## clean molybdenum (110) surface, ordered monolayer of the thiol C18H38S (R-SH → RS* + ½ H2, R = octadecyl), 4.77 molecules per nm², 1 per cell
rev-vdW-DF2 results
remark: this kind of calculation missed its lab check; such changes were mostly too negative
ΔΦ: -1.94 eV

## clean tungsten (110) surface, ordered monolayer of the carboxylic acid C11H5F17O2 (R-COOH → RCOO* + ½ H2, R = 1H,1H,2H,2H-perfluorodecyl), 2.36 molecules per nm², 1 per cell
r2SCAN+rVV10 on rev-vdW-DF2 geometries results
remark: this kind of calculation missed its lab check; such changes were mostly too negative
ΔΦ: -1.51 eV

## bare monoclinic HfO2(-111), ordered monolayer of the carboxylic acid C7H6O2 (R-COOH → RCOO* + H*, R = phenyl, H* on a surface anion), 4.58 molecules per nm², 2 per cell
optB88-vdW on rev-vdW-DF2 geometries results
remark: this kind of calculation missed its lab check; such changes were mostly too negative
ΔΦ (vacuum level shift, no band bending): -2.06 eV

## bare Cu(111), ordered monolayer of the sulfonic acid C18H38O3S (R-SO3H → RSO3* + ½ H2, R = octadecyl), 5.21 molecules per nm², 2 per cell
rev-vdW-DF2 results
remark: this kind of calculation missed its lab check; such changes were mostly too negative
ΔΦ: -0.56 eV

## clean alpha-Al$_2$O$_3$ (0001), ordered monolayer of the phosphonic acid C12H27O3P (R-PO(OH)2 → RPO3H* + H*, R = dodecyl, H* on a surface anion), 5.11 molecules per nm², 1 per cell
optB88-vdW on rev-vdW-DF2 geometries results
remark: this kind of calculation missed its lab check; such changes were mostly too negative; protons moved, so the layer isn't quite the equation's product; includes a rearrangement of the surface
ΔΦ (vacuum level shift, no band bending): -0.18 eV

## bare anatase TiO$_2$(101) slab, ordered monolayer of the phosphonic acid C11H25O4P (R-PO(OH)2 → RPO3H* + H*, R = 11-hydroxyundecyl, H* on a surface anion), 2.58 molecules per nm², 1 per cell
BEEF-vdW on rev-vdW-DF2 geometries results
remark: this kind of calculation missed its lab check; such changes were mostly too negative
ΔΦ (vacuum level shift, no band bending): -0.73 eV

## unfunctionalized TiN(100), ordered monolayer of the carboxylic acid C9H18O2 (R-COOH → RCOO* + ½ H2, R = octyl), 3.2 molecules per nm², 2 per cell
optB88-vdW on rev-vdW-DF2 geometries results
remark: this kind of calculation missed its lab check; such changes were mostly too negative; noisy by about 0.05 eV
ΔΦ: 0.21 eV

## clean cobalt (0001) surface, ordered monolayer of the amine C6H7N (R-NH2 → RNH2*, R = phenyl), 3.81 molecules per nm², 2 per cell
rev-vdW-DF2 results
remark: this kind of calculation missed its lab check; such changes were mostly too negative
ΔΦ: -2.09 eV

## bare Ag(111), ordered monolayer of the phosphonic acid C10H6F17O3P (R-PO(OH)2 → RPO3H* + ½ H2, R = 1H,1H,2H,2H-perfluorodecyl), 3.47 molecules per nm², 1 per cell
BEEF-vdW on rev-vdW-DF2 geometries results
remark: this kind of calculation missed its lab check; such changes were mostly too negative
ΔΦ: 1.42 eV

## clean ruthenium (0001) surface, ordered monolayer of the carboxylic acid C9H18O2 (R-COOH → RCOO* + ½ H2, R = octyl), 4.54 molecules per nm², 2 per cell
optB88-vdW on rev-vdW-DF2 geometries results
remark: this kind of calculation missed its lab check; such changes were mostly too negative; noisy by about 0.05 eV
ΔΦ: -1.47 eV

## (001) face of bare monoclinic WO$_3$, ordered monolayer of the carboxylic acid C9H18O2 (R-COOH → RCOO* + H*, R = octyl, H* on a surface anion), 3.69 molecules per nm², 2 per cell
optB88-vdW on rev-vdW-DF2 geometries results
remark: this kind of calculation missed its lab check; such changes were mostly too negative; protons moved, so the layer isn't quite the equation's product
ΔΦ (vacuum level shift, no band bending): -1.90 eV

## unfunctionalized Cu$_2$O(111), ordered monolayer of the phosphonic acid C11H26NO3P (R-PO(OH)2 → RPO3H* + H*, R = 11-aminoundecyl, H* on a surface anion), 3.23 molecules per nm², 1 per cell
r2SCAN+rVV10 on rev-vdW-DF2 geometries results
remark: this kind of calculation missed its lab check; such changes were mostly too negative; a non-stoichiometric surface may be more stable; includes a rearrangement of the surface
ΔΦ (vacuum level shift, no band bending): -1.66 eV